First-principles data

formula  symmetry  system  functional  result
Ag-Cu-Sn compound Ag2CuSn  Pmn21  biaxially strained by -1% in the (001) plane  DFT-r2SCAN  first-shell Ag bond distance (max.) 3.024 Å; relative change in the (001) interplanar spacing 1.367 %
Ag-Cu-Sn compound Ag5CuSn2  P21/m  +1.2% [001] uniaxial strain  DFT-PBEsol  first-shell Ag bond distance (max.) 3.109 Å; mean strain normal to the load axis -0.421 %